When Pd6Au5Ge(1 0 0) surface in #71 is calculated with r2SCAN, the electron work function is 5.07 eV.

When the (01-15) surface of LaMg2Ni9 in R-3m is calculated with r2SCAN, the electron work function is 3.67 eV.